Computed values

Heusler Cu2MnSn
functional: r2SCAN meta-GGA
R at λ = 450 nm: 55 %
R at λ = 550 nm: 56 %
R at λ = 633 nm: 59 %
R at λ = 650 nm: 58 %

rhombohedral ZrCr3 in R-3m, rhombohedral
functional: r2SCAN meta-GGA
DOS at the Fermi level: 0.54 per eV per atom

monoclinic MnZrSe3 in C2/m, monoclinic
functional: r2SCAN meta-GGA
electron effective mass mn* (density of states): 0.70 m_0
effective density of states for electrons at room temperature: 1.5e+19 per cm³
energy separation to the next conduction band of the same spin: 0.40 eV
effective mass of holes: 0.75 m_0
hole DOS effective mass: 0.80 m_0
NV (300 K): 1.8e+19 per cm³

orthorhombic Ca2BeP2 in Cmc2_1, orthorhombic
functional: r²SCAN shifted to the HSE06 gap
refractive index n (λ → ∞): 2.79
ε∞: 7.80
index of refraction at 589 nm: 3.37
long-wavelength birefringence: 0.080
birefringence value (Δn) at λ = 589 nm: 0.228
E_onset (direct absorption, α = 1/μm): 1.73 eV

orthorhombic TlAgMgSe2 in Cmme, orthorhombic
functional: r2SCAN meta-GGA
Eg (r2SCAN, no SOC): 1.46 eV

tetragonal La5Au2Zn in I4/mcm, tetragonal
functional: r2SCAN meta-GGA
⟨V_Bader⟩(La): 27.2 Å³
⟨V_Bader⟩(Au): 33.1 Å³
⟨V_Bader⟩(Zn): 33.5 Å³

Na2AuP in Cmcm
functional: r²SCAN shifted to the HSE06 gap
refractive index n (λ → ∞): 3.33
ε∞: 11.1
index of refraction at 589 nm: 2.42
long-wavelength birefringence: 1.477
birefringence value (Δn) at λ = 589 nm: 1.977
E_onset (direct absorption, α = 1/μm): 1.07 eV

tetragonal Ni6RhPd in P4/mmm, tetragonal
functional: r2SCAN meta-GGA
nearest-neighbour Ni–Ni distance: 2.53 Å
distance between the nearest nickel and rhodium atoms: 2.53 Å
distance between the nearest nickel and palladium atoms: 2.54 Å

monoclinic CoRh3As4 in Pm, monoclinic
functional: r2SCAN meta-GGA
logarithmic volume derivative of the magnetic moment: 2.39
bulk modulus (K): 159 GPa

monoclinic C6H19N4O7P in P2_1, monoclinic
functional: r²SCAN+rVV10 shifted to the HSE06 gap
E_onset (direct absorption, α = 1/μm): 6.86 eV
calculated energy difference ΔE (absorption onset minus band gap): 0.05 eV
E_onset (direct absorption, α = 10/μm): 7.36 eV
direct optical absorption coefficient α at λ = 589 nm: 0.00 per μm
ideal solar cell efficiency η (thickness L = 0.5 μm, direct absorption): 0.0 %

orthorhombic Cu2PdSn in Pmmn, orthorhombic
functional: r2SCAN meta-GGA
real permittivity ε′ at 633 nm: -7.7
imaginary part of the dielectric function at 633 nm: 6.0

GdAg2InO4 in P-3m1
functional: r2SCAN meta-GGA
mean atomic volume: 16.0 Å3/atom